Calculated properties

## Y3Ag2AuCu3In3 (space group Imm2)
LDA results
remark: doubtful: it includes the strain energy of another functional's geometry
mixing energy relative to YAgCuIn and YAuCuIn in the F-43m structure: -0.062 meV/atom

## Cu4InAu3Sn4 (space group I-42m)
SevenNet-0 (machine-learned potential) results
isotropic shear modulus μ (Hill approximation): 12.24 GPa
Hill Young's modulus E_H: 34.91 GPa
highest Gamma-point phonon wavenumber of the calculated cell: 184.2 cm⁻¹
mixing energy relative to CuInSn and CuAuSn in the P42/mmc structure: 12.33 meV/atom
Poisson's ratio ν_H in the Hill approximation: 0.426
longitudinal wave speed c_L in a polycrystal: 3.120 km s⁻¹